Within harmonic transition-state theory on RPBE//rev-vdW-DF2, the reaction CH3N(CH2)CH3* → CH3N(CH2)CH2* + H* on Al-terminated Ni2Al3(10-11) is found to have a log10 of the forward rate constant in s⁻¹ (200 °C) of -1.4, a log10 of the forward rate constant in s⁻¹ (300 °C) of 1.1, a log10 of the forward rate constant in s⁻¹ (400 °C) of 2.8 and a log10 of the backward rate constant in s⁻¹ (300 °C, per site at unit coverages) of -3.1.

Within r2SCAN with half a core hole, an O atom (neighbours In at 2.11 Å (which has 5 O), In at 2.17 Å (6 O), In at 2.26 Å (5 O), Zn at 2.27 Å (5 O)) in amorphous In-Zn mixed oxide with a molar In-to-Zn ratio of 2:1 (defect-free, quenched sample 5, 1 eV broadening, energy scale calibrated to ZnO's measured peak) (remark: such values missed their lab check; a learned potential made the glass) is found to have an onset of the O K-edge absorption (where the cross-section reaches 0.25 Mb) of 530.90 eV, a centroid of the O K-edge absorption (over 528 to 548 eV) of 538.05 eV, a peak energy of the O K-edge absorption (1st of 2 peaks) of 532.7 eV and a peak energy of the O K-edge absorption (2nd of 2 peaks) of 538.6 eV.

a single Ta adatom on diamond(111), with one H on each top C atom was studied in transition-state theory on r2SCAN+rVV10 (remark: this method missed its lab check on barriers; the prefactor is assumed, and may be tenfold off; only a scale, as the barrier is under 3 kT), where its rate per path of hopping in the easiest direction (25 °C) equals 1.5e+12 s⁻¹, its rate per path of hopping in the easiest direction (100 °C) equals 2.5e+12 s⁻¹, its rate per path of hopping in the easiest direction (250 °C) equals 4.8e+12 s⁻¹ and its rate per path of hopping in the easiest direction (400 °C) equals 7.4e+12 s⁻¹.

Within r2SCAN molecular dynamics, the recoil ejection of OH from the surface of Si0.5Ge0.5(100)-(2 × 1) with singly H-capped dimer atoms and 13.1 × 10¹⁴ cm⁻² of added O (kick along the outward normal to the group OH as a whole, which has 1 O-Si bond to the surface and whose O lies 0.26 Å below the highest atom, 1.22 nm² cell at 0 K) (remark: not checked against measurements; the threshold for a recoil of one of its atoms alone could be quite different) is found to have a threshold recoil energy of 6.91 eV and a ratio of the threshold recoil energy to the frozen-atom removal energy of 1.18.

the reaction SiH3CH3* → CH3* + SiH3* on Si-terminated CoSi2(111) precovered with 2.7 Me-amd per nm² (1.49 nm² cell, Me-amd: N,N'-dimethylacetamidinate) was studied in harmonic transition-state theory on RPBE//rev-vdW-DF2 (remark: the layer rearranges into a lower form than its reference; the layer has a lower arrangement that the search missed; counts from the reactant's rearranged layer; the top may be too high, as its layer is in a higher form than the reactant's; the barrier may be too low, as DFT didn't follow the whole path; the reactant is unbound in this method, so this means little), where its log10 of the forward rate constant in s⁻¹ (200 °C) equals -11.2, its log10 of the forward rate constant in s⁻¹ (300 °C) equals -7.0 and its log10 of the forward rate constant in s⁻¹ (400 °C) equals -4.0.

Ti(CH3)Cl3(ad) + H(ad) → Ti(CH3)Cl2(ad) + HCl(ad) on TiSi2(021) (C49 phase, Si termination, a < c < b) was studied in optB88-vdW//rev-vdW-DF2 (remark: the same calculation in rev-vdW-DF2 missed its lab check; an adsorbed state has a lower form, perhaps behind a barrier; only an estimate, as no saddle converged), where its activation barrier from the separately adsorbed reactants equals 1.04 eV.

a (111) superlattice of rock-salt MgO and ZnO (2 and 1 cation planes in turn, stress-free, space group P-3m1, pseudocubic axes a ≤ b ≤ c, single domain at 0 K and fixed strain) was studied in r2SCAN+rVV10 with PBEsol's Born charges and ε∞ (remark: not checked against measurements; r2SCAN+rVV10 misses the rise in permittivity seen in real (Be,Mg)O films), where its mean static permittivity equals 12.5, its static permittivity normal to the layers equals 11.8, its static permittivity along a equals 12.5, its static permittivity along b equals 12.5 and its static permittivity along c equals 12.5.

Within r2SCAN+rVV10, W(CO)6 adsorbed on amorphous Al2O3 with 7.2 F per nm² (coverage 0.90 per nm², intact) (remark: one small patch, and a learned potential made the glass; the surface is metastable, as it has a lower form) is found to have a shortest bond from adsorbate O to surface Al of 2.05 Å, a largest change in W-C bond length on adsorption of -0.062 Å and a largest change in C-O bond length on adsorption of 0.028 Å.

A C atom (bonded to H and 2 C; one of 2 alike) of intact adsorbed aniline on pristine ruthenium (0001) substrate (coverage 0.99 per nm²) was studied in PBEsol ΔSCF on r2SCAN+rVV10 geometries (remark: not checked against measurements), where its core-level C 1s binding-energy shift (relative to C bonded to H and 2 C in gaseous aniline, C-C 1.39 Å, the higher in binding energy of 2 such, after adding the adsorbate-free surface's work function) equals -0.22 eV.

interstitial Ga atom in the vicinity of the a-Al2O3/a-InGaZn4O7 interface (4.7 Å into the amorphous Al2O3 from interface 1, bonded to 5 O at charge +3, bonded to 1 Al + 2 O at charge +1) was studied in HISS (remark: one site in one model; not converged with the cell's size; the same calculation in HSE06 missed its lab check), where its effective correlation energy U (charge +2) equals -1.64 eV.

Within transition-state theory on HSE06-D3(BJ)//r2SCAN+rVV10 with a CCSD(T) cluster correction, the etch step (*O)3SiCl + HCl(g) + H2O(g) → (*O)2SiCl2 + *OH + H2O(g) (HCl breaking the Si-O back bond, with H2O as the proton's relay) on (101) surface of α-cristobalite SiO2 with 4.9 chlorine atoms per square nanometer (1.63 nm² cell) (remark: r2SCAN+rVV10 missed its lab check on barriers; the products lie above the transition state) is found to have a log10 of the rate constant of crossing the barrier in s⁻¹ (from the adsorbed state, 25 °C) of -19.1, a log10 of the rate constant of crossing the barrier in s⁻¹ (from the adsorbed state, 250 °C) of -6.4 and a log10 of the rate constant of crossing the barrier in s⁻¹ (from the adsorbed state, 600 °C) of 0.4.

Sc incorporated on the Ta sublattice in orthorhombic Ta3N5 (on the 4c site with 6 N neighbours at a mean 2.08 Å) was studied in HSE06, where its highest stable charge equals 3 e.

An ordered monolayer of the alcohol C12H26O (R-OH → RO* + H*, R = dodecyl, H* on a surface anion) on clean (110) facet of RuO2 (3.4 molecules per nm², 2 per cell) was studied in rev-vdW-DF2 (remark: not checked against measurements; r2SCAN+rVV10's magnetism here may be an artefact), where its work function of the uncoated surface equals 5.67 eV.

Within r2SCAN, an In atom (bonded to 6 O; 4.00 Å from the defect) at an O vacancy (charge 0; the missing O was bonded to 1 In, 1 Ga and 1 Zn; nearest metals Ga at 1.7 Å, Zn at 1.8 Å, Zn at 2.6 Å, In at 2.9 Å and Ga at 3.7 Å) in a-InGaZnO (In:Ga:Zn = 2:1:2) (remark: such values missed their lab check, which had only other elements; a learned potential made the glass) is found to have a quadrupole coupling C_Q of ¹¹⁵In of -172 MHz and a field-gradient asymmetry η of 0.66.

An O atom (bonded to 1 H at 0.96 Å and 2 Hf at 2.13 to 2.14 Å; 3.3 Å from the defect's centre; 1.5 Å into the amorphous HfO2 from the interface) at interstitial H (charge +1; 1.7 Å into the amorphous HfO2 from the interface) in a stack of a-HfO2 on monolayer WSe2 was studied in r2SCAN ΔSCF on HSE06+D3(BJ) geometries (remark: atoms' shifts narrowly missed their lab check; one small model of the interface; includes a wider rearrangement of the stack), where its core-level O 1s binding-energy shift (relative to the mean line inside the amorphous HfO2 without the defect) equals 1.81 eV.

Within r2SCAN+rVV10, wurtzite-structure GaN containing 4.17 at.% magnesium and 2.08 at.% tantalum relative to total cations (stress-free, one quasi-random Ga45Mg2TaN48 cell, uniform polarization reversal through the layered hexagonal structure) (remark: not checked against measurements) is found to have a switching barrier of 432.3 meV per formula unit, an energy of the reversed state relative to the start, with the dopants left in place of 0.4 meV per formula unit and a spontaneous polarization (half the charge switched along c) of 132.5 μC/cm².

Within r2SCAN, a Ga atom (bonded to 4 O; 2.65 Å from the defect) at interstitial H (charge +1; as a hydroxyl; nearest metals Zn at 2.2 Å, Zn at 2.5 Å, Ga at 2.7 Å, Zn at 2.7 Å and Ga at 2.8 Å) in amorphous Ga-Zn mixed oxide with a molar Ga-to-Zn ratio of 1:1 (remark: such values missed their lab check; a learned potential made the glass; includes a lasting rearrangement of the glass) is found to have a quadrupole coupling C_Q of ⁷¹Ga of -24.8 MHz and a field-gradient asymmetry η of 0.53.

The reaction Hf-N + H2 → Hf-H + H-N of one molecule with one Hf-N bond in Hf2Si2O5N2 with an amorphous structure (at one 2.05 Å bond picked for a low product, with the attacked Hf bonded to 3 N and 3 O, and the leaving N to 1 Si and 2 Hf at angles of 116° and 130° to the bond) was studied in r2SCAN+rVV10 (remark: a learned potential made the glass; other bonds change too; the attacked bond doesn't fully break), where its zero-point correction to the reaction energy (from the free gas and the empty glass) equals 0.26 eV.

Ba incorporated on the Al sublattice in YAG (Y3Al5O12) (on the 24d site with 4 O neighbours at a mean 1.77 Å) was studied in r2SCAN (remark: this charge state isn't settled), where its distance from the Ba atom to its nearest neighbour, O (charge -1) equals 2.30 Å and its displacement of the Ba atom from the lattice site (charge -1) equals 0.02 Å.

the Si–O bond-breaking reaction of HF with the gallium silicate cluster Si(OH)3-OGa(OH)2(H2O) in water (3 further explicit waters, etchant at 1 mol/L, associative path) was studied in ωB97M-V/SMD//B3LYP-D4 (remark: this method missed its lab check; the metal has fewer neighbors than in many solids, so may react far more easily than its film; the metal may hold too few waters; forms with a further bridge, which can be much lower, were left out), where its Gibbs energy barrier at 25 °C (largest rise from the reactants or any minimum reached first) equals 54.7 kJ/mol and its log10 of the Eyring rate per bond in s⁻¹ (25 °C, 1 mol/L of etchant) equals 3.2.

Within r2SCAN, an O atom (bonded to 4 In; 3.93 Å from the defect) at an O vacancy (charge 0; the missing O was bonded to 1 In, 1 Ga and 2 Zn; nearest metals Ga at 1.5 Å, Zn at 1.7 Å, Zn at 2.1 Å, In at 2.4 Å and Zn at 3.4 Å) in a-InGaZnO (In:Ga:Zn = 4:2:3) (remark: such values missed their lab check; a learned potential made the glass) is found to have a quadrupole coupling C_Q of ¹⁷O of 2.43 MHz and a field-gradient asymmetry η of 0.22.

The complex formed by N incorporated on the O sublattice and Ca incorporated on the Zr sublattice in m-ZrO2 (in its lowest form at each charge) was studied in HSE06 (remark: not checked against measurements), where its transition level above valence band (+3/+2) equals 1.18 eV, its pressure coefficient of the transition level's height above the valence band (+3/+2) equals -27 meV/GPa and its pressure coefficient of the transition level's depth below the conduction band (+3/+2) equals 23 meV/GPa.

An O atom (in OS; bonded to S) of reacted SOCl2 (split into ClOS (on Ir and O) and Cl (on Ir)) on Ir(111)-(2×2)-O (θ = 1/4, fcc sites) (coverage 0.98 per nm²) was studied in RPBE ΔSCF on r2SCAN+rVV10 geometries (remark: other products may be lower), where its core-level O 1s binding energy (from the Fermi level, calibrated to one measured line) equals 530.70 eV.

Within CCSD(T)//ωB97X-D3(BJ), the vapor-phase protolysis WO2Cl2 + CH3CH(CH3)OH -> WO2(CH3CH(CH3)O)Cl + HCl (remark: the same calculation in ωB97M-V missed its lab check on transition metals' reaction enthalpies) is found to have a reaction enthalpy at 298 K of -13.1 kJ/mol.

An O atom (bonded to 3 Ga; 3.28 Å from the defect) at interstitial H (charge +1; as a hydroxyl; nearest metals Ga at 2.3 Å, Ga at 2.6 Å, Ga at 2.8 Å, Ga at 2.8 Å and Ga at 2.8 Å) in amorphous In-Ga mixed oxide with a molar In-to-Ga ratio of 1:5 was studied in r2SCAN (remark: not checked against measurements; a learned potential made the glass; without the cell's charged background, about 0.2 eV higher per unit of positive charge; with the core hole its sign may differ), where its initial-state O 1s binding-energy shift (relative to its element's mean in the defect-free film) equals -0.04 eV and its initial-state O 1s binding-energy shift (relative to the same atom without the defect) equals 0.10 eV.

wurtzite-structure GaN containing 8.33 at.% beryllium and 8.33 at.% hafnium relative to total cations (stress-free, one quasi-random Ga40Be4Hf4N48 cell) was studied in r2SCAN+rVV10, where its mean Born effective charge of N (perpendicular to c) equals -2.66 e and its mean Born effective charge of N (along c) equals -2.83 e.

the third transition state for cleavage of the Si–N bond in the SiCN cluster model Si(CH3)(NH2)2-NHSiH3 by H2PO4⁻ in aqueous solution (3 further explicit waters, etchant at 1 mol/L, associative path; at this point: Si-N breaks) was studied in ωB97M-V/SMD//B3LYP-D4, where its Si-N Wiberg bond order (bond to the leaving group) equals 0.14, its intrinsic atomic orbital charge on the central Si equals 1.72 e and its intrinsic atomic orbital charge on the leaving N equals -0.99 e.

the gas-phase ion-pair formation e⁻ + TiCl3(OEt) → TiCl2(OEt)⁺ + Cl⁻ + e⁻ was studied in CCSD(T)//ωB97X-D3(BJ) (remark: not checked against measurements; some of this molecule's thresholds have a large triples correction), where its thermochemical threshold energy at 0 K equals 8.54 eV.

The removal of one surface atom as GeCl2(g) on (2×1)-reconstructed Ge(100) carrying one H on every dimer atom and 4.7 adsorbed HCl/nm² (1.28 nm² cell) was studied in RPBE//r2SCAN+rVV10 (remark: not checked against measurements; a rebuilt layer, which a real surface needn't reach; an upper bound), where its removal energy (at the easiest site found, with any ligands taken from the surface) equals 0.14 eV.

Within LAK on r2SCAN geometries, an H atom (of a hydroxyl; nearest O at 0.974 and 2.00 Å; its O has Ga at 1.96 Å (which has 5 O), In at 2.18 Å (6 O), Zn at 2.33 Å (5 O)) at interstitial H (charge -1; as a hydroxyl; nearest metals Zn at 2.4 Å, Zn at 2.4 Å, Zn at 2.4 Å, Ga at 2.6 Å and In at 2.7 Å) in a-InGaZnO (In:Ga:Zn = 5:1:6) (remark: such values missed their lab check, which had only other elements; a learned potential made the glass; it may ionize in a larger cell; metals trap two of the electrons, and in HSE06 such forms are almost never as stable as charge +1; includes a lasting rearrangement of the glass) is found to have a quadrupole coupling C_Q of ²H of 0.262 MHz and a field-gradient asymmetry η of 0.04.

Within rev-vdW-DF2, I2* dissociation into 2 I* on the Al/Rh-terminated RhAl(110) surface (remark: this method missed its lab check; no saddle, as the path falls straight to the products; a reactant or product has no intact minimum) is found to have an energy of the proposed path's top relative to the gas-phase reactant of -1.55 eV.

Si nitride Si-N bond cleavage by OH⁻ (Si(OH)3-NH2 cluster, aqueous phase) (2 further explicit waters, etchant at 1 mol/L, associative path) was studied in DLPNO-CCSD(T)/CBS//B3LYP-D4 plus ωB97M-V/SMD solvation (remark: this method missed its lab check), where its Gibbs energy of the reactant complex relative to the separated reactants (25 °C) equals -6.8 kJ/mol, its Gibbs energy of the first transition state relative to the separated reactants (Si-O forms, 25 °C) equals 41.4 kJ/mol, its Gibbs energy of the first intermediate relative to the separated reactants (adduct, 25 °C) equals 6.2 kJ/mol, its Gibbs energy of the second transition state relative to the separated reactants (H transfer, 25 °C) equals 22.9 kJ/mol, its Gibbs energy of the second intermediate relative to the separated reactants (adduct, 25 °C) equals -0.2 kJ/mol and its Gibbs energy of the third transition state relative to the separated reactants (H transfer, 25 °C) equals 4.5 kJ/mol.